Computed values

Compound & Space group & System & Functional & Remark & Result \\
\hline
trigonal As5SbSe2Te7 & P3m1, no. 156 & phosphorus atom occupying a selenium lattice site (PSe) (3-fold site), 1 in 6 & DFT (PBEsol) & - & lattice constant a 4.009 Å; lattice constant c 28.30 Å; mean distance from the doped site to its 3 nearest neighbours 2.497 Å; change in volume per atom -1.411 % \\
MnFe3 & C2/m & (010) surface, 6.0 Å film & DFT-LDA & doubtful & work function 4.75 eV \\